- zb-AlN:Zn,Ti with Zn on 8.33% and Ti on 8.33% of cation sites, fully relaxed, single Al₄₀Zn₄Ti₄N₄₈ SQS: LDA (remark: not checked against measurements) energy difference from the wurtzite phase, E − E_wurtzite 24.8 meV per formula unit
- gas-phase reaction SiHMe3 + H2O → SiHMe2(OH) + CH4: ωB97M(2)//PBE0-D3(BJ) (remark: not checked against measurements; the barrier from the reactants' complex may be much higher) ΔH‡ (298 K), one step, relative to separated reactants 196.4 kJ mol⁻¹